Calculated properties

HfO2 (space group P42/nmc), Nb on Hf's site, with the pure elements as reservoirs
functional: HSE06
remark: a hybrid suits this metal reservoir poorly; not checked against measurements
formation energy with Fermi level in mid gap: 2.39 eV
most stable charge with Fermi level in mid gap: 1 e
formation energy with Fermi level at valence band top (charge +1): -0.77 eV
formation energy with Fermi level at valence band top (charge 0): 3.29 eV
formation energy with Fermi level at valence band top (charge -1): 7.82 eV

wurtzite ZnO (space group P63mc), Cu on Zn's site, charge +1, spin 1, about C1 symmetry, nucleus: Zn with 4 O at 1.95 to 2.05 Å, 3.22 Å from the atom with the most spin
functional: PBEsol on HSE06 geometries
quadrupole coupling eQVzz/h of ⁶⁷Zn: 13.9 MHz
net spin on the atom (in its Voronoi cell): 0.010 electrons